DFT results

S1 Se3 Ti1 W1 [C2/m, monoclinic]; rev-vdW-DF2; volume: 20.6 Å^3/atom
Au1 Sb1 Te1 [C2/m, monoclinic]; PBEsol; volume: 27.7 Å^3/atom